First-principles data

Calculations on a C–Ge defect pair (CSi–GeSi) in α-quartz O2Si (charge +1, spin 1/2, about C1 symmetry, nucleus: Si with 4 O at 1.60 to 1.66 Å, 1.66 Å from the atom with the most spin) with PBEsol on HSE06 geometries (remark: the isotropic part lacks core polarization) yield an isotropic ²⁹Si hyperfine parameter A_iso of 38.7 MHz and a ²⁹Si anisotropic hyperfine parameter b (with A∥ = a + 2b) of -0.89 MHz.